orthorhombic RbKS3 [Cmc21] by revTPSS -> m_e* 0.64 m_e
GaAl3N4 [Cm] by DFT-PBE -> m_e* 0.27 m_e
rhombohedral ZnCdTi3O8 [R3m] by DFT-PBEsol -> m_e* 0.63 m_e
2H-PbI2 [P-3m1] by PBE+D3(BJ) -> m_e* 0.32 m_e
orthorhombic GeS [Pnma], sheet, 2 layers by DFT-r2SCAN (remark: doubtful) -> m_e* 1.23 m_e
SnHgSe2 [Cm], sheet, 4 layers by PBE+D3 -> m_e* 0.22 m_e
monoclinic BiSbSeTe2 [Cm] by LAK -> m_e* 0.15 m_e
1T-hafnium(IV) sulfide [P-3m1] by optB88-vdW -> m_e* 0.61 m_e
monoclinic In4TeSeS2 [Cm] by DFT (LDA) (remark: doubtful: the gap is so narrow that the bands may be inverted) -> m_e* 0.07 m_e
monoclinic AgP2SbSe6 [C2] by PBE+D3(BJ) (remark: doubtful) -> m_e* 0.51 m_e
rhombohedral Si3Ge3N8 [R-3m] by DFT-PBE -> m_e* 0.36 m_e
W2Se3Te [Pmn21] by DFT (LDA) (remark: doubtful) -> m_e* 0.60 m_e
MgSn5O6 [Pm] by PBE+D3(BJ) -> m_e* 0.39 m_e
triclinic K3NaBa2Sn2O8 [P1] by DFT-PBEsol -> m_e* 0.35 m_e
orthorhombic H2CrO2 [Cmc21] by DFT-r2SCAN (remark: not the ground state) -> m_e* 0.59 m_e
orthorhombic WMoSSe3 [Pmn21], ultrathin sheet, 1 ML by DFT (LDA) (remark: doubtful) -> m_e* 0.50 m_e
3R-molybdenum(IV) selenide, ultrathin sheet, 2-layer by DFT-r2SCAN -> m_e* 0.68 m_e
Sn4S5Se3 [Cm] by optB88-vdW (remark: doubtful) -> m_e* 0.33 m_e
monoclinic Li4AlGa3O8 [C2] by DFT-PBE -> m_e* 0.43 m_e
Zr4Ni3PdSn4 [P-43m] by DFT-PBE (remark: doubtful: the gap is so narrow that the bands may be inverted) -> m_e* 0.52 m_e
monoclinic ZnCdIn4Se8 [C2] by PW91 -> m_e* 0.11 m_e
rhombohedral Cs3RbBr2I2 [R-3m] by DFT-PBEsol -> m_e* 0.36 m_e
In2Ga3BN6 [P-6] by DFT (LDA) -> m_e* 0.23 m_e
orthorhombic Na3SbSe2S2 [Fmm2] by DFT-PBE -> m_e* 0.76 m_e
Ga5P3NAs [Cm] by DFT-PBE (remark: doubtful: the gap is so narrow that the bands may be inverted) -> m_e* 0.06 m_e
monoclinic HfSn2Se6 [C2/m], ultrathin sheet, 2-layer by DFT-PBE -> m_e* 0.77 m_e
orthorhombic HfSnO4 [P21212] by DFT-PBE -> m_e* 0.37 m_e
orthorhombic LiBiCl2Br2 [Cmmm] by PBE+D3(BJ) -> m_e* 0.58 m_e
In2SeS [R3m], sheet, 2 layers by rVV10 -> m_e* 0.17 m_e
rhombohedral SnBiSbTe4 [R3m] by rev-vdW-DF2 (remark: doubtful: the gap is so narrow that the bands may be inverted) -> m_e* 0.10 m_e
Ta5NbO15 [P1] by DFT-PBE -> m_e* 2.68 m_e
monoclinic KNaH2Se2 [Pm] by mBJ -> m_e* 0.54 m_e